Formula & Symmetry & Case & Method & Remark & Result \\
\hline
diffusion of the pair of substitutional Al and a vacancy on Ti sites along the Σ13 (510)[001] symmetric tilt grain boundary in rock-salt TiN & - & - & RPBE & not checked against measurements & migration barrier along [001] 3.11 eV; migration barrier along [1$\bar{5}$0] 3.43 eV; minimum migration barrier over directions, relative to the bulk value -0.37 eV; migration barrier in the easiest direction minus the bulk's, plus the segregation energy -0.93 eV \\
electron-impact ion-pair formation from gas-phase ZnFCl giving ZnCl⁺ and F⁻ & - & - & CCSD(T)//ωB97X-D3(BJ) & not checked against measurements & thermochemical threshold E$_{th}$(0 K) 10.81 eV \\
Br-adsorbed Mo(110) (θ = 14.3 Br/nm², initially adsorbate-free surface) & - & reaction 1/2 Br2(g) → Br(surface), surface area of 0.84 nm² per cell & r²SCAN+rVV10 & this method missed its lab check; a rebuilt layer, which a real surface needn't reach & average reaction energy from zero to this coverage -1.84 eV; avg. reaction energy, initial coverage 10.7 nm⁻², final coverage as stated -0.71 eV \\
bare Ir(111) surface & - & N atom (in N2; bonded to N) of reacted N2O (split into N2 (on Ir) and O (on Ir)), areal coverage of 0.98 per square nanometer & RPBE ΔSCF on r²SCAN+rVV10 geometries & other products may be lower & binding energy E$_{b}$ of the nitrogen 1s level with respect to the Fermi energy after calibration to one experimental line 398.82 eV \\
gaseous SnO(OH) & - & name: hydroxooxotin & ωB97M-V without VV10//ωB97X-D3(BJ) & - & electric dipole moment 1.69 D \\
gas-phase dissociation Ru(acac)⁻ → Ru + acac⁻ & - & acac: acetylacetonato & ωB97M-V//ωB97X-D3(BJ) & not checked against measurements; an atom's spin-orbit lowering may be too small & 0 K dissociation energy 1.30 eV \\
amorphous form of InGaZnO$_{4}$ & - & Zn atom (neighbours O at 1.91, 1.99, 2.04 and 2.13 Å; nearest metal Ga at 2.91 Å; 2.12 Å from the defect) at an O vacancy (charge +2; the missing O was bonded to 2 In and 2 Zn; nearest metals Zn at 2.1 Å, In at 2.3 Å, In at 2.4 Å, Zn at 2.6 Å and Ga at 3.2 Å) & LAK ΔSCF on r²SCAN geometries & not checked against measurements; a learned potential made the glass; without the cell's charged background, about 0.2 eV higher per unit of positive charge & ΔE$_{B}$(Zn 2p) with respect to the pristine-film Zn average 0.61 eV \\
reaction Ru(EtCp)2* → Ru(EtCp)* + (EtCp)* on Ru(0001) precovered with 10.1 H per nm² & - & in-plane cell area 1.59 nm² & harmonic transition-state theory on r²SCAN+rVV10//rev-vdW-DF2 & the same calculation in rev-vdW-DF2 missed its lab check on clean surfaces' barriers; the search may have missed a lower arrangement of the layer; any barrier to entering the layer is left out; DFT didn't follow the whole path; may be too fast, as any rise to the separated fragments isn't counted & log₁₀ of the reaction probability per gas-surface collision at 300 °C, without blocking by the layer -3.4 \\
HfO2 & Pca21 & Re on Hf's site & r²SCAN with HSE06 band edges & such peaks were too low in GaN & vertical emission energy for radiative electron capture by the +1 state 1.63 eV \\
α-quartz SiO$_{2}$ & - & complex of substitutional zirconium on the silicon site and an oxygen interstitial (Zr$_{Si}$–O$_{i}$), q = -2 & r2SCAN meta-GGA & - & Bader partial charge q on one oxygen atom lying 3.2 Å from the defect center -1.48 e; Bader partial charge q on one silicon atom lying 3.3 Å from the defect center 3.22 e; Bader partial charge q on one oxygen atom lying 3.6 Å from the defect center -1.62 e; O QTAIM charge (single atom, 3.8 Å from the defect centre, lower-valued of 2 site types there) -1.60 e; q$_{Bader}$(O) for one atom 3.8 Å from the defect center (higher of 2 distinct values at this distance) -1.52 e; Bader partial charge q on one silicon atom lying 3.8 Å from the defect center 3.24 e \\
orthorhombic Ni1 Si1 & Pnma, #62 & bound Cl–vacancy pair, with the vacancy on the Si site,, Cl in 6-fold Ni coordination & r2SCAN meta-GGA & - & minimum Cl-Ni distance 2.22 Å; Cl–vacancy distance (vacancy on the nearest ideal Si site) 0.28 Å \\
amorphous In-Ga-Zn-O (In:Ga:Zn = 2:2:1) & - & O atom (bonded to 3 In and 1 Ga at 1.96 to 2.31 Å), sample 1, generated by quenching, no defect introduced & HSE06 on r²SCAN geometries & such values missed their lab check; a learned potential made the glass & C_Q(¹⁷O) -2.23 MHz \\
fcc Cu(111) slab with one Si adsorbate atom per surface supercell & - & cell cross-section parallel to the surface: 89 Å² & r2SCAN meta-GGA & not checked against measurements & share of surface-reflected electrons that conserve k∥ 0.49; proportion of electrons scattered into another band on reflection 0.00 \\
orthorhombic Pca2₁ Hf$_{0.5}$Zr$_{0.5}$O$_{2}$ & - & (111) film, ε$_{xx}$ = ε$_{yy}$ = +1%, single SQS cell (Hf$_{16}$Zr$_{16}$O$_{64}$) & HSE06 on r²SCAN+rVV10 geometries & not checked against measurements & theoretical bandgap energy 5.68 eV \\
amorphous In-Ga-Zn-O (In:Ga:Zn = 3:1:2) & - & Ga atom (neighbours O at 1.82, 1.85 and 1.88 Å; H at 1.59 Å; nearest metal Ga at 2.93 Å; 1.59 Å from the defect) at an O vacancy holding one H (charge +1; as H on metal; the missing O was bonded to 1 In, 1 Ga and 2 Zn; nearest metals Ga at 1.7 Å, In at 2.2 Å, Zn at 2.9 Å, Zn at 3.0 Å and Zn at 3.0 Å) & LAK on r²SCAN geometries & such values missed their lab check; a learned potential made the glass; includes a lasting rearrangement of the glass & ⁷¹Ga C_Q 14.0 MHz; electric-field-gradient (EFG) asymmetry η 0.39 \\
baddeleyite (ZrO$_{2}$) & - & complex of substitutional chlorine on the oxygen site and hydrogen at an interstitial site (Cl$_{O}$–H$_{i}$), charge +2, at a 3-fold site of O, C1 symmetry, atom: the defect's H, with 1 O and 1 Zr as neighbours & r2SCAN meta-GGA & - & largest eigenvalue of the on-site force-constant matrix (all other atoms held fixed) 44.5 eV/Å²; on-site force constant along the intermediate principal axis (all other atoms fixed) 2.71 eV/Å²; on-site IFC (softest axis, other atoms fixed) 1.95 eV/Å²; harmonic zero-point energy difference (H minus D) 89 meV \\
Lu2Ni2In & P4/mbm & r2SCAN structure & r²SCAN + Boltzmann transport with a constant mean free path & this method missed its lab check; the bands' parts of the mean Hall coefficient nearly cancel, so unequal scattering could change even its sign & ordinary R$_{H}$ (B ∥ a, B → 0, 295 K) -0.678 ×10⁻¹⁰ m³/C; low-field ordinary Hall coefficient R$_{H}$ at 295 K for B ∥ c -0.626 ×10⁻¹⁰ m³/C; directional mean of the ordinary Hall coefficient for ω$_{cτ}$ ≪ 1 at 295 K (R$_{H}$ < 0 for electrons) -0.660 ×10⁻¹⁰ m³/C \\
bare RuAl(110) & - & C atom (in C12H13Ru; bonded to H and 2 C, and to 2 Ru of the surface) of reacted (benzene)(1,3-cyclohexadiene)ruthenium (split into C12H13Ru (on Al and Ru) and H (on Ru)), coverage 1.00 per nm² & RPBE ΔSCF on r²SCAN+rVV10 geometries & not checked against measurements; other products may be lower & core-level C 1s binding-energy shift (relative to C bonded to H, 2 C and Ru in gaseous Ru(C6H6)(chd), 1.41, 1.42 and 2.21 Å from its heavy neighbours, after adding the adsorbate-free surface's work function) -0.99 eV \\
gas-phase dissociative ionization e⁻ + Zr(NHMe)4 → Zr(NHMe)3 + NHMe⁺ (rearranged) + 2 e⁻ & - & - & B2GP-PLYP-D3(BJ)//ωB97X-D3(BJ) & not checked against measurements & thermochemical threshold E$_{th}$(0 K) 9.93 eV \\
gaseous Fe(OH) & - & name: hydroxoiron & ωB97M-V without VV10//ωB97X-D3(BJ) & not checked against measurements; a ground state's spin is unsure & mean electronic polarisability at zero frequency 7.51 Å^3 \\
amorphous In-Ga oxide (In:Ga = 1:2) & - & Ga atom (with a share of the trapped electrons; neighbours O at 1.84, 1.84 and 1.94 Å; nearest metal In at 2.70 Å; 3.44 Å from the defect) at interstitial H (charge -1; as a hydroxyl; nearest metals In at 2.6 Å, In at 2.8 Å, Ga at 2.9 Å, Ga at 3.0 Å and Ga at 3.4 Å) & r2SCAN meta-GGA & not checked against measurements; a learned potential made the glass; metals trap two of the electrons, and in HSE06 such forms are almost never as stable as charge +1; without the cell's charged background, about 0.2 eV higher per unit of positive charge; with the core hole its sign may differ & initial-state Ga 1s core-level binding energy shift relative to the Ga average in the defect-free film 0.02 eV; initial-state chemical shift of the Ga 1s XPS binding energy from the same atom's defect-free value 0.10 eV \\
the gas-phase ligand exchange SiCl(CH3)3 + Zn(C2H5)2 → SiCl(CH2CH3)(CH3)2 + Zn(C2H5)(CH3) & - & - & ωB97X-D3(BJ) & - & length of the first reactant's silicon–carbon bond undergoing reaction 1.86 Å; Mayer bond order in reactant 1 of the Si–C bond involved in the reaction 1.15; net charge on the Si atom in reactant 1 by Hirshfeld partitioning 0.39 e; length of the reacting Zn–C bond in the second reactant 1.96 Å; BO_Mayer(Zn–C) of the reacting bond in reactant 2 0.97; q(Zn) (Hirshfeld, second reactant) 0.48 e \\
tetragonal Hf1 O4 Si1 & I4$_{1}$/amd, #141 & substitutional carbon on the oxygen site (C$_{O}$) & DD-RSH-CAM & - & ZPL (h⁺ capture at q = -1) 4.74 eV; structural relaxation energy after a defect of charge -1 captures a hole 1.16 eV; mean energy of the phonons coupled to hole capture by a centre of charge -1 74 meV; lower-bound estimate of the Huang–Rhys parameter S for hole trapping in charge state -1 15.7; classical hole capture barrier from the configuration coordinate diagram (initial charge -1) 2.75 eV; PL band maximum ħω_max for radiative capture of a VBM hole in charge state -1 3.58 eV \\
clean cobalt (0001) surface & - & ordered monolayer of the alkyne C10H18 (R-C≡CH → RCC* + ½ H2, R = octyl) & optB88-vdW on rev-vdW-DF2 geometries & not checked against measurements; a small difference, which magnifies errors & ΔE per added molecule (3.81 → 4.76 molecules/nm², ΔE < 0 favorable) -2.9 eV; ΔE per added molecule (4.76 → 5.44 molecules/nm², ΔE < 0 favorable) -1.9 eV \\